First-principles data

tetragonal CoBe3 in I4/mmm was studied in r²SCAN, where its mean atomic volume equals 8.3 A^3/atom.